DFT results

compound, symmetry, system, theory, density of states within about 0.4 eV of the Fermi level [states/eV per atom]
hexagonal HfZrNbN3, No. 187, "Ti_Hf, sublattice concentration 1/8", r2SCAN meta-GGA, 0.238